When the gas-phase reaction HfI4 + SiH3OH → Hf(OSiH3)I3 + HI (second reactant: a molecular model of a lone silanol, in its smallest model; surface modeled: silica) is calculated with ωB97M-V//ωB97X-D3(BJ) (remark: not checked against measurements), the enthalpy of reaction at 298 K is -38.3 kJ mol⁻¹, the reaction free energy ΔG at 100 °C and 1 bar is -42.9 kJ mol⁻¹, the reaction free energy ΔG at 200 °C and 1 bar is -43.7 kJ mol⁻¹, the reaction free energy ΔG at 300 °C and 1 bar is -44.5 kJ mol⁻¹ and the reaction free energy ΔG at 400 °C and 1 bar is -45.4 kJ mol⁻¹. When the 99 O atoms in amorphous In-Ga-Zn oxide (In:Ga:Zn = 2:1:1) (defect-free, quenched sample 6) is calculated with r²SCAN with semicore states (remark: such values missed their lab check; a learned potential made the glass), the mean absolute ¹⁷O quadrupolar coupling constant C_Q over all sites is 3.43 MHz, the mean absolute ¹⁷O quadrupolar coupling constant C_Q over the 44 sites coordinated by 3 metal atoms is 4.49 MHz and the mean absolute ¹⁷O quadrupolar coupling constant C_Q over the 55 sites coordinated by 4 metal atoms is 2.58 MHz. We ran PBEsol on r²SCAN geometries on substitutional Ti on the W site in amorphous W₂N (unweighted average over sites) (remark: not checked against measurements; a learned potential made the glass) and found that its energy of substitution with Ti and W chemical potentials taken from the bulk elements is -1.05 eV. When NbI₅ → NbI₄ + I (gas phase) is calculated with PBE0-D3(BJ)//ωB97X-D3(BJ) (remark: not checked against measurements), the bond strength (BDE, 0 K) is 1.43 eV.